Computed values

| formula | case | theory | remark | result |
|---|---|---|---|---|
| Ge-Si bond oxidation in an aqueous medium with HO₂⁻ as the oxidant (SiGe represented by a GeH₂(SiH₃)-SiH₃ cluster) | multistep oxidation pathway, [etchant] = 1 M, without additional explicit water | ωB97M-V/C-PCM//B3LYP-D4 | this method missed its lab check; the change with temperature is unreliable; with so few waters the separated reactants lie too high, so the etchant seems too reactive; ωB97M-V's barriers for Ge and SiGe are far above those from measured etch rates | decadic logarithm of the Eyring–Polanyi rate per bond in s⁻¹ at 80 °C with etchant at 1 mol dm⁻³ 7.2 |
| unfunctionalized Cu₂O(111) | ordered monolayer of the phosphonic acid C4H11O3P (R-PO(OH)2 → RPO3H* + H*, R = butyl, H* on a surface anion), grafting density 4.84 molecules/nm², 3 per simulation cell | BEEF-vdW on rev-vdW-DF2 geometries | this kind of calculation missed its lab check; such changes were mostly too negative; a non-stoichiometric surface may be more stable; not every molecule is bonded to the surface; protons moved, so the layer isn't quite the equation's product; includes a rearrangement of the surface | coating-induced vacuum level shift without band bending -1.16 eV |
| monoclinic zirconia | Pt at the Zr position | r2SCAN | the spin is unsure | unpaired electron count at charge +2 0.0; unpaired electron count at charge +1 1; unpaired electron count at charge 0 0.0; unpaired electron count at charge -2 0.0; unpaired electron count at charge -4 0.0; local magnetic moment on the Pt atom in charge state +1, within its PAW sphere 0.37 μ_B |
| β-silicon nitride | S at the N position, ground-state configuration in each charge state | DD-r²SCAN | not checked against measurements | lowest eigenvalue of the elastic dipole tensor in charge state +1, with the Fermi level at the VBM (positive for lattice expansion) 10.3 eV; elastic dipole tensor, middle principal component, q = +1, EF at VBM, positive if the defect expands the lattice 23.4 eV; maximum eigenvalue of the elastic dipole tensor Pij for q = +1 and EF = E_VBM (positive = expansive) 23.4 eV |
| bare Cu(111) surface | reaction [C5H4N]* + Hf(NEtMe)4 → NEtMe* + [C5H4N]Hf(NEtMe)3* (Hf(NEtMe)4 = tetrakis(ethylmethylamido)hafnium) at a full inhibitor layer of pyridine (bound by pyridine → C5H4N* + ½ H2; 4.7 per nm²), less one molecule per cell,, in-plane cell area 1.48 nm², pressure of the gas 10 Pa | transition-state theory on optB88-vdW//r²SCAN+rVV10 | not checked against measurements; a surface atom is drawn up, over an unknown barrier; from a constrained structure, not a true saddle; with estimated vibrations | log10 of the first-order rate constant for reaction of the adsorbed species, in s⁻¹, at 250 °C -13.0 |
| gas-phase DI channel e⁻ + WBr₄ → 2e⁻ + WBr₃⁺ + Br | - | CCSD(T)//ωB97X-D3(BJ) | not checked against measurements; a ground state's spin is unsure | thermochemical threshold Eth(0 K) 11.17 eV |
| amorphous Ga₂O₃ (a-Ga₂O₃) | O atom (bonded to 3 Ga; 3.72 Å from the defect) at interstitial H (charge -1; as a hydroxyl; nearest metals Ga at 2.4 Å, Ga at 2.4 Å, Ga at 2.8 Å, Ga at 3.2 Å and Ga at 3.4 Å) | LAK on r²SCAN geometries | such values missed their lab check; a learned potential made the glass; metals trap two of the electrons, and in HSE06 such forms are almost never as stable as charge +1; includes a lasting rearrangement of the glass; the sign means little, as η is near 1 | ¹⁷O quadrupolar coupling constant C_Q 2.73 MHz |
| BH₂ on (CH₃)₃CN/Mo(110) at a precoverage of 2.9 (CH₃)₃CN/nm² | simulation cell of 1.75 nm² in the surface plane | rev-vdW-DF2 | this method missed its lab check on clean surfaces | ΔE_form (ref. BH₃(g) and H₂(g)) -2.37 eV |
| diamond cubic silicon | As on a lattice site paired with the C interstitial, charge -1, atom: Si with 1 C at 1.82 Å, 3 Si at 2.31 to 2.44 Å and 1 As at 2.74 Å, 1.8 Å from the defect | HSE06 ΔSCF on r²SCAN geometries | such values missed their lab check; one k-point can split like atoms by about 0.3 eV; the frozen core may make Si's shifts 10 to 20% too large | binding-energy shift of the Si 2p photoemission peak from its position in the defect-free material -0.37 eV |
| O-site N in amorphous In-Zn mixed oxide ([In]:[Zn] = 1:3) | O site, first-shell Zn at 1.92, 1.96, 1.99 and 2.02 Å in the undefected cell | HISS | a learned potential made the glass; not checked against measurements, and a related check on crystals missed; one site in one model | (+1/−1) defect level below the bottom of the conduction band 0.57 eV; (+1/−1) defect level above the top of the valence band 2.39 eV |
| W(110) with one W atom 4.4 Å below the surface replaced by Mo | - | rev-vdW-DF2 | this method missed its lab check on pure metals | E_sub (Mo replacing W, solid Mo and W as references) -0.03 eV |
| amorphous InGaZnO4 | In atom (bonded to 5 O; 3.77 Å from the defect) at interstitial H (charge +1; as a hydroxyl; nearest metals In at 2.5 Å, Ga at 2.6 Å, Ga at 2.7 Å, Zn at 2.7 Å and In at 3.0 Å) | r2SCAN | such values missed their lab check, which had only other elements; a learned potential made the glass | ¹¹⁵In quadrupolar coupling constant C_Q -260 MHz; EFG tensor asymmetry 0.30 |
| the reaction AlCl2* → AlCl* + Cl* on Al/Rh-terminated RhAl(110) | - | r²SCAN+rVV10//rev-vdW-DF2 | the same calculation in rev-vdW-DF2 missed its lab check | activation barrier relative to the adsorbed reactant 0.08 eV |
| zinc-blende SiGe | Rh at the Si position, chemically ordered alloy, total spin moment of 0 μ_B in the +1 charge state and 1 μ_B in the 0 charge state | HSE06 | the same atoms are lower as another defect; such values missed their lab check | luminescence band width at 0 K for capture of an electron by the defect with charge +1 0.09 eV; full width at half maximum of the emission band at 0 K for hole capture at charge 0 0.10 eV |
| an O vacancy near the interface of SiO2 on the polar faces of GaN | 4.4 Å into the amorphous SiO2 from interface 1, the Ga face, (0001), of GaN against SiO2, at a site bonded to 2 Si | HISS | one site in one model; one charge is only metastable; the defect moves or rebonds away from this site; a nearby site is lower; a lower state of another sort isn't counted; not converged with the cell's size; the same calculation in HSE06 missed its lab check | energy of the +2/+1 transition level relative to the valence-band edge of GaN 6.63 eV |
| W at the Se site of a free-standing 2H-phase Janus WSSe monolayer | - | rev-vdW-DF2 | such values missed their lab check | (0/−1) defect level above the top of the valence band 1.65 eV; (0/−1) defect level below the bottom of the conduction band 0.09 eV; defect level ε(0/-1) with respect to the vacuum level -3.99 eV |